Calculated properties

compound	symmetry	theory	volume [Å³/atom]
rhombohedral magnesium silicon nitride (MgSiN₂)	R3m	BLYP	11.5
monoclinic In₂GaAlSe₆	Cm	PBE	25.3